Simulation summary

At the r2SCAN level, a 2H-SiGe(11-20) slab (11.9 Å film, hydrogen-capped) shows a γ (relative to bulk and molecular H2) of 0.247 J m⁻².
At the SevenNet-0 (machine-learned potential) level, the (111) surface of diamond cubic Si (Fd-3m) (15.7 Å film, hydrogen-capped) shows a γ (relative to bulk and molecular H2) of -0.037 J m⁻².
At the LDA level, a germanium(001) slab (P43212, tetragonal) (8.8 Å film, hydrogen-capped) (remark: doubtful: it includes the strain energy of another functional's geometry) shows a γ (relative to bulk and molecular H2) of 0.214 J m⁻².
At the r2SCAN level, the (110) surface of 3C-SiC (F-43m) (10.8 Å film, hydrogen-capped) (remark: doubtful: it includes the strain energy of another functional's geometry) shows a γ (relative to bulk and molecular H2) of -0.032 J m⁻².